Calculated properties

r²SCAN+rVV10 predicts that ordered Hf0.5Zr0.5SnO3 in Pc has an E_f of -2.85 eV atom⁻¹.

r²SCAN predicts that BaBiZnF7 in P2_1/c has an E_f of -3.04 eV atom⁻¹.

r²SCAN+rVV10 predicts that B2SeS2 in P-4m2 has an E_f of -0.16 eV atom⁻¹.

r²SCAN+rVV10 gives Hf3P2S3 in P2_1/m an E_f of -1.44 eV atom⁻¹.

r²SCAN gives Nb6Mn6Zn2GeSi3 in P-6 an E_f of -0.39 eV atom⁻¹.

r²SCAN+rVV10 gives Mg2Ga2PN5 in P1 an E_f of -0.97 eV atom⁻¹.

r²SCAN predicts that ZrMnFe in P3m1 has an E_f of -0.12 eV atom⁻¹.

r²SCAN gives LiLa3TiO7 in P2_1 an E_f of -3.46 eV atom⁻¹.

r²SCAN+rVV10 gives Ge3S5 in Cmcm an E_f of -0.33 eV atom⁻¹.

r²SCAN+rVV10 predicts that Mg2SnMoSe6 in P1 has an E_f of -0.89 eV atom⁻¹.

r²SCAN gives Li2B3O4N in Pm an E_f of -2.24 eV atom⁻¹.

r²SCAN predicts that Sr3Y2P4 in R3 has an E_f of -1.40 eV atom⁻¹.

vdW-DF3-opt2 gives AgCuSb2Te2S2 in Cmc2_1 an E_f of -0.14 eV atom⁻¹.

r²SCAN predicts that Zn2InN in R-3m has an E_f of 0.18 eV atom⁻¹.

r²SCAN gives MnCo2Al2B in P6_3/mmc an E_f of -0.17 eV atom⁻¹.

r²SCAN gives Ta2Mn3Fe in P6_3/mmc an E_f of -0.08 eV atom⁻¹.